First-principles data

- CuAu-ordered Ga₂AsP (P-4m2), hole transport: PBEsol on HSE06 bands with spin–orbit coupling energy of the highest-frequency phonon mode 45 meV
- P1 Sb1 Zr2 (P6₃/mmc): DFT (r2SCAN) energy of the highest-frequency phonon mode 47 meV
- B2 Co2 Y1 (I4/mmm): DFT (r2SCAN) energy of the highest-frequency phonon mode 79 meV
- Au4 Mg2 Y1 Zr1 (P4/mmm): DFT (r2SCAN) energy of the highest-frequency phonon mode 31 meV
- Hf2S (P63/mmc): DFT (r2SCAN) energy of the highest-frequency phonon mode 42 meV
- 2H-MoSe2 (P63/mmc), holes: PBEsol on HSE06 bands energy of the highest-frequency phonon mode 43 meV
- Nb1 P1 (P-6m2): DFT (r2SCAN) energy of the highest-frequency phonon mode 49 meV
- Ca1 Pd5 Si2 (Immm): DFT (r2SCAN) energy of the highest-frequency phonon mode 49 meV
- Sc2AlSi2 (P4/mbm): DFT (r2SCAN) energy of the highest-frequency phonon mode 54 meV
- Au1 Pd1 Si2 Y1 (I-4m2): PBEsol with spin–orbit coupling energy of the highest-frequency phonon mode 59 meV
- Ni3 Sn4 (C2/m): PBEsol with spin–orbit coupling energy of the highest-frequency phonon mode 31 meV
- L12 YPd₃: DFT (r2SCAN) energy of the highest-frequency phonon mode 24 meV
- Ni3Sn (P63/mmc): DFT (r2SCAN) energy of the highest-frequency phonon mode 34 meV
- CuAu-ordered InGaP₂, hole transport: PBEsol on HSE06 bands with spin–orbit coupling energy of the highest-frequency phonon mode 45 meV
- LaY5In6 (Immm): DFT (r2SCAN) energy of the highest-frequency phonon mode 22 meV
- Al1 Hf1 Pt1 (P-62m): DFT (r2SCAN) energy of the highest-frequency phonon mode 44 meV
- Ge2 Sc3 (P4/mbm): DFT (r2SCAN) energy of the highest-frequency phonon mode 33 meV
- Al2 C1 Ga1 (P6₃/mmc): DFT (r2SCAN) energy of the highest-frequency phonon mode 99 meV
- Al1 Ca1 Si1 Zn2 (Imm2): DFT (r2SCAN) energy of the highest-frequency phonon mode 46 meV
- As1 Sc2 Te1 (R-3m): PBEsol with spin–orbit coupling energy of the highest-frequency phonon mode 32 meV
- B1 Rh6 Ti2 (Fm-3m): DFT (r2SCAN) energy of the highest-frequency phonon mode 84 meV
- LuZnSn2 (P4/nmm): PBEsol with spin–orbit coupling energy of the highest-frequency phonon mode 22 meV
- Sc1 Sn2 Y1 Zn2 (P6₃/mmc): PBEsol with spin–orbit coupling energy of the highest-frequency phonon mode 29 meV
- Ru1 Sn2 (I4/mcm): PBEsol with spin–orbit coupling energy of the highest-frequency phonon mode 29 meV
- MoP (P-6m2): DFT (r2SCAN) energy of the highest-frequency phonon mode 55 meV
- 2H-ZnSe, hole transport: PBEsol on HSE06 bands with spin–orbit coupling energy of the highest-frequency phonon mode 31 meV
- Y3Pd4 (R-3): DFT (r2SCAN) energy of the highest-frequency phonon mode 22 meV
- Co7 Ni1 Si16 (Fm-3m): DFT (r2SCAN) energy of the highest-frequency phonon mode 50 meV
- Ta3Al2C (P4132): DFT (r2SCAN) energy of the highest-frequency phonon mode 88 meV
- Au1 Mg3 Pt2 (P4/mmm): DFT (r2SCAN) energy of the highest-frequency phonon mode 43 meV
- C1 Nb2 Se1 Te1 (P3m1): DFT (r2SCAN) energy of the highest-frequency phonon mode 72 meV
- Cu1 Rh2 Se4 (Fd-3m): DFT (r2SCAN) energy of the highest-frequency phonon mode 30 meV